| Compound | Symmetry | System | Theory | Remark | Result |
|---|---|---|---|---|---|
| OH-terminated α-quartz SiO2(0001) with 9.7 geminal OH groups per nm² | - | ordered monolayer of the aminosilane C15H36N2Si (O-H* + R-SiMe2(NMe2) → O-SiMe2R* + HNMe2, R = 11-aminoundecyl), grafting density 1.95 molecules/nm², 2 per simulation cell | rev-vdW-DF2 | this kind of calculation missed its lab check | monolayer thickness (top atom of the uncoated surface to top atom of the molecules, excluding H) 8.2 angstrom |
| H–Si(100)(2×1) with one Si–H bond per dimer atom | - | N atom (in C5H12CuNO; bonded to 3 C and Cu) of the adsorbed product of the step Si-H* + Cu(dmap)2 → Si-Cu(dmap)* + Hdmap (dmap = 1-dimethylamino-2-propoxo), adsorbed at an areal density of 0.85/nm² | r²SCAN ΔSCF on r²SCAN+rVV10 geometries | not checked against measurements; the product may have lower forms | N 1s binding energy shift relative to N bonded to 3 H in gas-phase NH3 -0.84 eV; initial-state component of the N 1s binding energy shift with respect to N coordinated by 3 H atoms in gaseous NH3 2.60 eV; final-state contribution to the N 1s core-level shift relative to N bonded to 3 H in gas-phase NH3 -3.44 eV |
| BN | F-43m | Ti on B's site, net spin 1 μB at charge 0 and 2 μB at charge -1 | DD-r²SCAN | such values missed their lab check | relaxation energy in charge state 0, from the equilibrium geometry of charge state -1 0.50 eV; SHR in charge state 0, from the geometry of charge state -1 4.0; 1D effective phonon energy ħΩ, charge 0, 0/-1 CCD 114 meV; relaxation energy in charge state -1, from the equilibrium geometry of charge state 0 0.50 eV; SHR in charge state -1, from the geometry of charge state 0 4.0; 1D effective phonon energy ħΩ, charge -1, 0/-1 CCD 114 meV |
| pristine nickel (111) substrate | - | C atom (in CO; bonded to O, and to 3 Ni of the surface) of reacted Mo(CO)6 (split into C5MoO5 (on Ni) and CO (on Ni)), adsorbed at an areal density of 1.20/nm² | r²SCAN ΔSCF on r²SCAN+rVV10 geometries | its lab check passed, but had no case like this; other products may be lower | C 1s binding energy (referenced to the Fermi level, calibrated to one measured line) 285.23 eV |
| B solute at the Σ5(210)[001] STGB in fcc Au | - | solute coverage of one atom per 0.76 nm² | DFT-PBEsol | only its sign in r2SCAN was checked against measurements | change in Griffith work of interfacial separation per solute atom (Rice-Wang, negative if embrittling), solute at the energetically preferred site on either fracture surface -0.10 eV |
| amorphous In-Ga-Zn oxide (In:Ga:Zn = 2:1:2) | - | Ga atom (bonded to 4 O; 3.41 Å from the defect) at interstitial H (charge -1; as H on metal; nearest metals Zn at 1.6 Å, In at 1.9 Å, Ga at 3.4 Å, Zn at 3.5 Å and Zn at 3.5 Å) | DFT-r2SCAN | not checked against measurements; a learned potential made the glass; usually not the lowest form at this charge; without the cell's charged background, about 0.2 eV higher per unit of positive charge; with the core hole its sign may differ | initial-state Ga 1s binding energy relative to the average for gallium in the defect-free film -0.07 eV; initial-state Ga 1s core-level binding energy shift relative to the same atom in the defect-free structure 0.02 eV |
| reaction SiI3OC(CH3)(CHC(CH3)(O))* → acac* + SiI3* on Ni/Si-terminated NiSi(010) (axes b < a < c) | - | acac: acetylacetonate | RPBE//rev-vdW-DF2 | a lower, chelated state may have been missed; it probably has a faster way to split; may include a sideways shift of the top layer, which this method favours; only an estimate, as no saddle converged; the top lies below the separated reactants or products | intrinsic activation energy of the surface step, from the adsorbed reactant -0.06 eV |
| alpha-Al2O3 | R-3c | Mg on Al's site next to interstitial Cu, charge 0 | DFT-r2SCAN | - | average Bader charge of 3 O atoms 1.8 Å from the defect center -1.63 e; average Bader charge of 3 O atoms 2.7 Å from the defect center -1.66 e; average Bader charge of 3 O atoms 2.8 Å from the defect center -1.64 e; average Bader charge of 3 Al atoms 3.1 Å from the defect center 2.52 e; QTAIM charge of a single Al atom 3.3 Å away from the defect centre 2.50 e; QTAIM charge of a single Al atom 3.6 Å away from the defect centre 2.52 e |
| Cu2O(111) (clean surface) | - | surface Cu atom (bonded to O, and to N of the adsorbate; 0.4 Å below the adsorbate-free surface's top heavy atom) beside reacted SiH2(NEt2)2 (split into C8H21N2Si (on Cu and O) and H (on Cu)), adsorbed at an areal density of 0.81/nm² | r²SCAN+rVV10 | another termination may be more stable; the surface is metastable, as it has a lower form; includes a rearrangement of the slab; other products may be lower | Cu–O bond length 1.84 angstrom; d(Cu–N_ads) 1.96 angstrom |
| InSb (F-43m) with As on 3.12% of the Sb sites (4.5×10²⁰ cm⁻³) | - | periodic array of neutral dopants, at the undoped r2SCAN+rVV10 lattice, no spin-orbit coupling | DFT-r2SCAN | not checked against measurements | impurity scattering potential for electrons (rms matrix element times cell volume) at q = 0.83 Å⁻¹ and 0.74 eV from the conduction band edge 120 eV Å³ |
| gaseous TaCl5(SMe2) | - | name: pentachloro(dimethyl sulfide)tantalum | binary-encounter-Bethe (BEB) theory on G0W0 levels//ωB97X-D3(BJ) | not checked against measurements | kiz (Maxwellian, Te = 2 eV) 6.8e-16 m³/s; kiz (Maxwellian, Te = 3 eV) 6.3e-15 m³/s; kiz (Maxwellian, Te = 5 eV) 4.4e-14 m³/s; kiz (Maxwellian, Te = 10 eV) 2.3e-13 m³/s |
| a-HfO2/ML-WSe2 | - | Se atom (bonded to 3 W at 2.49 to 2.50 Å; 3.5 Å from the defect's centre; 1.4 Å into the monolayer WSe2 from the other interface) at a Se vacancy (charge 0; 1.6 Å into the monolayer WSe2 from the interface) in a stack | r²SCAN ΔSCF on HSE06+D3(BJ) geometries | atoms' shifts narrowly missed their lab check; one small model of the interface | Se 3d core-level shift (CLS) referenced to the same atom in the defect-free cell -0.09 eV |